HISS gives the (010) face of La2Se3 (space group P21/m) (t_film = 10.6 Å) an E_vac − E_CBM of 4.03 eV.